crystal, symmetry, case, functional, remark, result
SrHF, P4/nmm, -, MS0, -, theoretical lowest direct bandgap 3.607 eV
Zn₆S₅Se, Pm, "neutral S vacancy defect (site 5 of 5), supercell size: 24 atoms, reference: pure elements", r2SCAN, -, defect formation enthalpy ΔHf 4.09 eV
NbVS₅, P2₁/m, -, PBEsol+DMFT, -, max. long-lived d moment (PM state) 0.620 μ_B; largest unscreened (instantaneous) d-shell local moment 1.880 μ_B
Y₂HfRh₂, P4/mbm, -, LDA, -, theoretical band-gap energy 0.00 eV
Hf3Zr3MnSn2, P-62m, "As substituting for Sn, 16.7% As", HSE06, -, mean density of states in a window of roughly ±0.4 eV centred on EF 0.715 states/eV per atom
Rb₃Li₃ZnCd₂S₆, F222, -, SOGGA11, -, me* 0.34 m₀
Mg2B, P-3m1, "(11-20) surface, 7.8 Å film", HSE06, doubtful: it includes the strain energy of another functional's geometry, surface energy γ 1.22 J/m2
Pb₅SnS₅Se, P3m1, "Ge-for-Sn substitution, site fraction 1/4", HSE06, -, theoretical widest DOS gap near the Fermi level EF 0.760 eV; theoretical E_LUMO − E_HOMO 0.760 eV